## RhB (space group P63/mmc), (10-12) surface
DFT (r2SCAN) results
E_surf: 1.97 J/m^2

## FeO(OH) (space group Pca21)
r2SCAN+rVV10 results
ΔHf: -1.39 eV atom⁻¹
expt.: FeO(OH) (goethite (α), Pnma): formation enthalpy -559.3 kJ/mol (298 K)

## SbC2F3 (space group Pm)
r2SCAN+rVV10 results
theoretical lowest direct bandgap: 0.10 eV

## tetragonal SrRh6As4 (space group I4mm)
DFT (r2SCAN) results
density: 8.81 g/cm³
signed distance to the hull of all other phases (positive above): 210 meV atom⁻¹
E_coh per atom: 4.66 eV atom⁻¹
density of states at the Fermi level: 0.71 per eV per atom

## trigonal Al4V2O11 (space group P321)
r2SCAN+U results
ΔHf: -2.87 eV atom⁻¹

## rhombohedral Lu3SeSF5 (space group R3m)
G0W0@r2SCAN results
theoretical direct–fundamental quasiparticle gap difference (G₀W₀, electron–hole interaction neglected): 0.00 eV

## monoclinic Mn7SiO16 (space group P2/c)
r2SCAN+U results
remark: the magnetic order is undecided
maximum atomic magnetic moment μ_max: 2.55 μ_B
magnetisation μ0M: 0.16 T
energy of the lowest non-ferromagnetic order relative to the ferromagnetic state: -9 meV per magnetic atom

## tetragonal TlS (space group I4/mcm)
hybrid DFT (HSE06) results
theoretical electronic band gap: 1.07 eV
expt.: band gap 0.9 eV

## ZrNiZn (space group P-62m)
DFT-PBE results
total magnetic moment per atom: 0.00 μ_B/atom

## Ca5Pb2S2I10 (space group P3m1)
hybrid DFT (HSE06) results
theoretical electronic band gap: 2.27 eV

## rhombohedral K4HgAs2 (space group R-3m)
r2SCAN+rVV10 results
density: 3.23 g/cm³
signed distance to the hull of all other phases (positive above): -67 meV atom⁻¹
E_coh per atom: 2.06 eV atom⁻¹

## monoclinic KAgIrF7 (space group C2/c)
DFT (r2SCAN) results
average volume per atom: 17.1 A^3/atom

## tetragonal SrP2N4 (space group I-4)
DFT (r2SCAN) results
average volume per atom: 12.9 A^3/atom

## monoclinic Ca2HfSnO6 (space group P21/m)
DFT-PBE results
density: 6.10 g/cm³
signed distance to the hull of all other phases (positive above): 3 meV atom⁻¹
E_coh per atom: 6.00 eV atom⁻¹

## orthorhombic K2ZrSiO5 (space group Pnma)
G0W0@r2SCAN, before the exciton results
theoretical fundamental gap from G0W0 without electron–hole interaction: 6.48 eV

## CaCoO2 (space group Fd-3m)
harmonic phonons (r2SCAN+U, with PBE+U's Born charges) results
lowest ω_opt(Γ) (r2SCAN+U, < 0 if imaginary): 137 1/cm
highest zone-centre mode frequency from r²SCAN+U, neglecting LO–TO splitting: 518 1/cm
minimum phonon frequency over cell-doubling q-points calculated with r2SCAN+U (negative values indicate imaginary modes): 106 1/cm
largest imaginary phonon frequency (r2SCAN+U, reported as negative, 0 if none): 0 1/cm
maximum phonon frequency (r2SCAN+U): 569 1/cm
mean phonon wavenumber at the r²SCAN+U level: 299 1/cm